With B2GP-PLYP-D3(BJ)//ωB97X-D3(BJ), we obtain for the gas-phase ion-pair formation e⁻ + SbH(tBu)2 → Sb(tBu)2⁺ + H⁻ + e⁻ (remark: not checked against measurements) a thermochemical threshold at 0 K of 9.23 eV.

Calculations on the gas-phase dissociative electron attachment e⁻ + NbPhCl4 → NbCl4 + Ph⁻ with ωB97M-V//ωB97X-D3(BJ) (remark: not checked against measurements) yield a thermochemical threshold at 0 K of 0.87 eV.

With PBE0-D3(BJ)//ωB97X-D3(BJ), we obtain for the gas-phase dissociative electron attachment e⁻ + PtHMe(cod) → PtH(cod)⁻ (rearranged) + CH3 (cod: 1,5-cyclooctadiene) (remark: not checked against measurements) a thermochemical threshold at 0 K of 1.98 eV.

With ωB97M-V//ωB97X-D3(BJ), we obtain for the gas-phase ion-pair formation e⁻ + CoCp(PF3) → CoCp⁺ + PF3⁻ + e⁻ (remark: not checked against measurements) a thermochemical threshold at 0 K of 8.77 eV.

With CCSD(T)//ωB97X-D3(BJ), we obtain for the gas-phase dissociative ionization e⁻ + Hnacnac → nacnac + H⁺ + 2 e⁻ (parent molecule: N,N'-dimethyl-2,4-pentanediimine (enamine), nacnac: the neutral radical of the N,N'-dimethyl-2,4-pentanediiminato ligand) a thermochemical threshold at 0 K of 17.46 eV.

Calculations on the gas-phase dissociative electron attachment e⁻ + Sb(SiMe3)Cl2 → SbCl2 + SiMe3⁻ with B2GP-PLYP-D3(BJ)//ωB97X-D3(BJ) (remark: not checked against measurements) yield a thermochemical threshold at 0 K of 1.82 eV.

Calculations on the gas-phase dissociative ionization e⁻ + HfCl(NMe2)3 → HfCl(NMe2)2 + NMe2⁺ (rearranged) + 2 e⁻ with B2GP-PLYP-D3(BJ)//ωB97X-D3(BJ) (remark: not checked against measurements) yield a thermochemical threshold at 0 K of 10.03 eV.

Calculations on the gas-phase dissociative ionization e⁻ + V(NMe2) → V + NMe2⁺ (rearranged) + 2 e⁻ with r2SCAN-D4//ωB97X-D3(BJ) (remark: not checked against measurements; a ground state's spin is unsure) yield a thermochemical threshold at 0 K of 9.48 eV.

Calculations on the gas-phase ion-pair formation e⁻ + GeCl2(OMe2) → GeCl2⁻ + Me2O⁺ + e⁻ with CCSD(T)//ωB97X-D3(BJ) (remark: not checked against measurements) yield a thermochemical threshold at 0 K of 9.18 eV.

With r2SCAN-D4//ωB97X-D3(BJ), we obtain for the gas-phase dissociative electron attachment e⁻ + SiCl3(iPr-amd) → SiCl2(iPr-amd) + Cl⁻ (iPr-amd: N,N'-diisopropylacetamidinato) (remark: not checked against measurements) a thermochemical threshold at 0 K of 0.78 eV.

Calculations on the gas-phase dissociative ionization e⁻ + W(CO)5(PMe3) → W(CO)5 + PMe3⁺ + 2 e⁻ with B2GP-PLYP-D3(BJ)//ωB97X-D3(BJ) (remark: not checked against measurements) yield a thermochemical threshold at 0 K of 10.24 eV.

With ωB97M-V//ωB97X-D3(BJ), we obtain for the gas-phase dissociative ionization e⁻ + Zr(OMe)4(NHMe2) → Zr(OMe)4 + HNMe2⁺ + 2 e⁻ (remark: not checked against measurements) a thermochemical threshold at 0 K of 8.90 eV.

With ωB97M-V//ωB97X-D3(BJ), we obtain for the gas-phase ion-pair formation e⁻ + La(OH)(OiPr)2 → La(OiPr)2⁺ + OH⁻ + e⁻ (remark: not checked against measurements) a thermochemical threshold at 0 K of 8.13 eV.

Calculations on the gas-phase dissociative ionization e⁻ + SnH2(NMe2) → SnH2 + NMe2⁺ (rearranged) + 2 e⁻ with ωB97M-V//ωB97X-D3(BJ) (remark: not checked against measurements) yield a thermochemical threshold at 0 K of 7.31 eV.

With ωB97M-V//ωB97X-D3(BJ), we obtain for the gas-phase dissociative ionization e⁻ + Mg(OH)(dmap) → Mg(OH)⁺ + dmap + 2 e⁻ (dmap: 1-dimethylamino-2-propoxo) (remark: not checked against measurements) a thermochemical threshold at 0 K of 12.24 eV.

With CCSD(T)//ωB97X-D3(BJ), we obtain for the gas-phase dissociative ionization e⁻ + La(NMe2)2(OH) → La(NMe2)2 + OH⁺ + 2 e⁻ (remark: not checked against measurements) a thermochemical threshold at 0 K of 18.08 eV.

Calculations on the gas-phase dissociative electron attachment e⁻ + PH(NEt2)2 → P(NEt2)2⁻ + H with B2GP-PLYP-D3(BJ)//ωB97X-D3(BJ) (remark: not checked against measurements) yield a thermochemical threshold at 0 K of 2.60 eV.

Calculations on the gas-phase dissociative ionization e⁻ + Ti(OMe)4(SMe2) → Ti(OMe)3(SMe2) + OCH3⁺ (rearranged) + 2 e⁻ with r2SCAN-D4//ωB97X-D3(BJ) (remark: not checked against measurements) yield a thermochemical threshold at 0 K of 11.51 eV.

With ωB97M-V//ωB97X-D3(BJ), we obtain for the gas-phase dissociative ionization e⁻ + PdF(hfac) → Pd(hfac) + F⁺ + 2 e⁻ (hfac: hexafluoroacetylacetonato) (remark: not checked against measurements) a thermochemical threshold at 0 K of 20.52 eV.

With CCSD(T)//ωB97X-D3(BJ), we obtain for the gas-phase dissociative electron attachment e⁻ + PdCp(OH) → PdCp⁻ (rearranged) + OH (remark: not checked against measurements; a ground state's spin is unsure) a thermochemical threshold at 0 K of 1.41 eV.

Calculations on the gas-phase ion-pair formation e⁻ + CoCp(CO)(CNMe) → Co(CO)(CNMe)⁺ + Cp⁻ + e⁻ (CNMe: methyl isocyanide) with PBE0-D3(BJ)//ωB97X-D3(BJ) (remark: not checked against measurements) yield a thermochemical threshold at 0 K of 7.22 eV.

With PBE0-D3(BJ)//ωB97X-D3(BJ), we obtain for the gas-phase ion-pair formation e⁻ + RuH(iPr-amd)(CO)2 → RuH(CO)2⁻ + iPr-amd⁺ (rearranged) + e⁻ (iPr-amd: N,N'-diisopropylacetamidinato) (remark: not checked against measurements) a thermochemical threshold at 0 K of 8.09 eV.

With PBE0-D3(BJ)//ωB97X-D3(BJ), we obtain for gas-phase electron-impact dissociative ionization of MoCl₅(THF) to MoCl₄(THF)⁺ + Cl, with 2 electrons outgoing (thf: tetrahydrofuran) (remark: not checked against measurements) a thermochemical threshold at 0 K of 9.78 eV.

With r2SCAN-D4//ωB97X-D3(BJ), we obtain for the gas-phase dissociative electron attachment e⁻ + AsCl2(OiPr) → AsCl2⁻ + OiPr (remark: not checked against measurements; a ground state's spin is unsure) a thermochemical threshold at 0 K of 1.46 eV.